Calculated properties

- a-In2O3, In atom (bonded to 5 O at 2.08 to 2.44 Å), defect-free, quenched sample 3: DFT (r2SCAN) (remark: such values missed their lab check, which had only other elements; a learned potential made the glass) C_Q (e²qQ/h) of ¹¹⁵In -159 MHz, EFG asymmetry parameter η 0.25
- a-InGaZnO4 model prepared by cooling at 270 K/ps, In atom (bonded to 6 O; 2.54 Å from the defect) at interstitial H (charge -1; as a hydroxyl; nearest metals Zn at 2.5 Å, In at 2.5 Å, In at 2.7 Å, Zn at 2.7 Å and Zn at 2.8 Å): LAK on r2SCAN geometries (remark: such values missed their lab check, which had only other elements; a learned potential made the glass; the structure isn't a minimum in HSE06; it may ionize in a larger cell; metals trap two of the electrons, and in HSE06 such forms are almost never as stable as charge +1; includes a lasting rearrangement of the glass) C_Q (e²qQ/h) of ¹¹⁵In -113 MHz
- amorphous oxide with a metal composition of In:Ga:Zn = 5:1:3, In atom (with a share of the trapped electrons; neighbours O at 2.17, 2.19 and 2.27 Å; nearest metal Zn at 2.76 Å; 1.35 Å from the defect) at an O vacancy (charge 0; the missing O was bonded to 2 In and 2 Zn; nearest metals In at 1.4 Å, Zn at 1.8 Å, Zn at 2.6 Å, In at 2.6 Å and Zn at 3.1 Å): HSE06 on r2SCAN geometries (remark: such values missed their lab check, which had only other elements; a learned potential made the glass) C_Q (e²qQ/h) of ¹¹⁵In 265 MHz, EFG asymmetry parameter η 0.36
- non-crystalline In-Zn oxide of metal composition In:Zn = 2:1, In atom (bonded to 5 O; to 6 O without the defect; 2.35 Å from the defect) at an O vacancy (charge 0; the missing O was bonded to 3 In; nearest metals In at 1.4 Å, In at 2.1 Å, In at 2.4 Å, In at 3.3 Å and In at 3.3 Å): HSE06 on r2SCAN geometries (remark: such values missed their lab check, which had only other elements; a learned potential made the glass; the sign means little, as η is near 1) C_Q (e²qQ/h) of ¹¹⁵In -194 MHz
- non-crystalline In-Ga oxide of metal composition In:Ga = 1:1, In atom (with a share of the trapped electrons; neighbours O at 2.07, 2.17, 2.26 and 2.37 Å; nearest metal Ga at 2.65 Å; 1.45 Å from the defect) at an O vacancy (charge 0; the missing O was bonded to 1 In and 3 Ga; nearest metals In at 1.5 Å, Ga at 1.6 Å, Ga at 2.7 Å, Ga at 2.7 Å and Ga at 3.1 Å): DFT (r2SCAN) (remark: such values missed their lab check, which had only other elements; a learned potential made the glass; includes a lasting rearrangement of the glass) C_Q (e²qQ/h) of ¹¹⁵In -406 MHz, EFG asymmetry parameter η 0.74
- amorphous oxide with a metal composition of In:Ga:Zn = 3:1:1, In atom (bonded to 6 O; 4.00 Å from the defect) at an O vacancy holding two H (charge 0; as two H on metals; the missing O was bonded to 2 In and 2 Zn; nearest metals Zn at 1.9 Å, In at 2.2 Å, Zn at 2.5 Å, In at 2.5 Å and Zn at 3.0 Å): HSE06 on r2SCAN geometries (remark: such values missed their lab check, which had only other elements; a learned potential made the glass) C_Q (e²qQ/h) of ¹¹⁵In 152 MHz
- amorphous In-Zn oxide (In:Zn = 5:1), In atom (bonded to 6 O at 2.09 to 2.52 Å), defect-free, quenched sample 1: DFT (r2SCAN) (remark: such values missed their lab check, which had only other elements; a learned potential made the glass) C_Q (e²qQ/h) of ¹¹⁵In 319 MHz, EFG asymmetry parameter η 0.42
- non-crystalline In-Zn oxide of metal composition In:Zn = 1:5, In atom (bonded to 4 O; to 5 O without the defect; 2.13 Å from the defect) at an O vacancy (charge +2; the missing O was bonded to 3 In; nearest metals In at 2.1 Å, In at 2.3 Å, In at 2.9 Å, Zn at 2.9 Å and Zn at 3.1 Å): LAK on r2SCAN geometries (remark: such values missed their lab check, which had only other elements; a learned potential made the glass; includes a lasting rearrangement of the glass) C_Q (e²qQ/h) of ¹¹⁵In -272 MHz